Relaxed structures from a DFT study of AlH2 adsorbed on Cu(111)

They can include metastable forms and reference structures, such as a clean host or a free molecule. Learned potentials proposed many of the starting structures, and made any amorphous part.

A slab (AlCu64H2), relaxed in rev-vdW-DF2 with the first 32 atoms held:
67
Lattice="10.2041 0 0 -5.102 8.837 0 0 0 22.5" pbc="T T F"
Cu 1.276 0.736 6
Cu 3.826 0.736 6
Cu 6.378 0.736 6
Cu 8.929 0.736 6
Cu 0 2.946 6
Cu 2.551 2.946 6
Cu 5.102 2.946 6
Cu 7.653 2.946 6
Cu -1.276 5.155 6
Cu 1.275 5.155 6
Cu 3.826 5.155 6
Cu 6.378 5.155 6
Cu -2.551 7.364 6
Cu 0 7.364 6
Cu 2.551 7.364 6
Cu 5.102 7.364 6
Cu 0 0 8.083
Cu 2.551 0 8.083
Cu 5.102 0 8.083
Cu 7.653 0 8.083
Cu -1.276 2.209 8.083
Cu 1.275 2.209 8.083
Cu 3.826 2.209 8.083
Cu 6.378 2.209 8.083
Cu -2.551 4.418 8.083
Cu 0 4.418 8.083
Cu 2.551 4.418 8.083
Cu 5.102 4.418 8.083
Cu -3.827 6.628 8.083
Cu -1.276 6.628 8.083
Cu 1.276 6.628 8.083
Cu 3.826 6.628 8.083
Cu 7.614 1.487 10.141
Cu 6.341 3.699 10.124
Cu 2.517 5.912 10.148
Cu 5.07 5.908 10.138
Cu -3.861 8.116 10.148
Cu 1.241 8.118 10.146
Cu -0.038 1.494 10.151
Cu 2.516 1.489 10.152
Cu 5.071 1.498 10.164
Cu -1.311 3.72 10.164
Cu 1.236 3.699 10.157
Cu 3.799 3.701 10.16
Cu -2.571 5.904 10.165
Cu -0.045 5.909 10.165
Cu -1.31 8.119 10.159
Cu 3.793 8.122 10.151
Cu 1.23 0.76 12.214
Cu 3.78 0.767 12.222
Cu 6.33 0.752 12.22
Cu 8.882 0.756 12.215
Cu 7.584 2.931 12.185
Cu -0.047 2.953 12.22
Cu 2.511 2.964 12.217
Cu 5.059 2.971 12.244
Cu 1.263 5.179 12.203
Cu 3.779 5.181 12.217
Cu 6.293 5.178 12.201
Cu -2.61 7.403 12.218
Cu -0.03 7.417 12.208
Cu 2.512 7.392 12.212
Cu 5.056 7.386 12.212
Cu -1.266 5.214 12.293
H -1.107 5.354 13.901
Al 7.59 4.399 14.131
H 7.346 4.229 15.688
